{"formula": "Mg2CdZn2O5", "sg": "R3m", "case": "neutral Zn vacancy (site 1 of 2), 30-atom cell", "xc": "DFT-PBEsol", "avg. 1NN radial relaxation around the defect (+ outward, − inward) [Å]": 0.272, "displacement d_max of the most displaced host atom [Å]": 0.376}
{"formula": "VAsBr", "sg": "P3m1", "xc": "PBE+D3(BJ)", "a-axis lattice constant [Å]": 3.347, "c-axis lattice parameter [Å]": 6.029, "ρ [g/cm³]": 5.841, "mean nearest-neighbour (NN) spacing [Å]": 2.505, "average spacing between adjacent layers [Å]": 6.029}